{"compound": "CuB₃As₂S₂", "space_group": "P4̄m2, No. 115", "method": "r2SCAN", "density [g/cm³]": 4.59, "cohesive energy [eV/atom]": 4.47}
{"compound": "Eu₃PI₃", "space_group": "R3̄c, No. 167", "method": "r2SCAN+rVV10", "volume [Å³ per atom]": 34}
{"compound": "NdH2F", "space_group": "Fm-3m", "method": "r2SCAN", "remark": "4f levels left out", "calculated least direct gap [eV]": 2.42}
{"compound": "Li₃Mg₃Cu", "space_group": "R3m, No. 160", "method": "r2SCAN", "density [g/cm³]": 2.03, "cohesive energy [eV/atom]": 1.95, "states at Fermi level [per eV per atom]": 0.387}